{"formula": "AuClF", "sg": "C2/c, monoclinic", "xc": "DFT-LDA", "remark": "doubtful: it includes the strain energy of another functional's geometry", "AuF2–AuCl2 mixing energy (Cmce endmembers as reference) [meV atom⁻¹]": -7.903}